Simulation summary

LAK on r2SCAN geometries gives a Ga atom (bonded to 4 O at 1.82 to 1.87 Å) in amorphous oxide with a metal composition of In:Ga:Zn = 1:4:1 (undefected host, quenched structure no. 6) (remark: such values missed their lab check; a learned potential made the glass) a quadrupole coupling C_Q of ⁷¹Ga of 16.2 MHz.
r2SCAN with semicore states predicts that a Ga atom (bonded to 4 O at 1.78 to 1.90 Å) in Ga-Zn-O in the amorphous phase (Ga:Zn at. ratio 5:1) (undefected host, quenched structure no. 3) (remark: such values missed their lab check; a learned potential made the glass) has a quadrupole coupling C_Q of ⁷¹Ga of -24.4 MHz.
HSE06 on r2SCAN geometries gives a Ga atom (bonded to 4 O; 3.95 Å from the defect) at an O vacancy holding two H (charge 0; as two H on metals; the missing O was bonded to 3 Ga; nearest metals Ga at 2.0 Å, Ga at 2.1 Å, Ga at 2.5 Å, Ga at 3.4 Å and In at 3.5 Å) in In-Ga-O in the amorphous phase (In:Ga at. ratio 1:5) (remark: such values missed their lab check; a learned potential made the glass) a quadrupole coupling C_Q of ⁷¹Ga of -16.1 MHz.